First-principles data

Formula	Case	Functional	Shortest bond from adsorbate Si to surface Co [Å]	Shortest bond from adsorbate H to surface Co [Å]	Longest Si-H bond length within the adsorbate [Å]
adsorbed SiH4 on a CoSi(100) surface terminated by cobalt and silicon and already carrying 2.6 acetylacetonate ligands per square nanometer	1.56 nm² cell, acac: acetylacetonate	rev-vdW-DF2	2.34	1.51	1.83